Calculated properties

[r²SCAN] ordered Mg0.5Cd0.25Zn0.25Se(110) surface in I-42m: E_surf = 0.5 J/m^2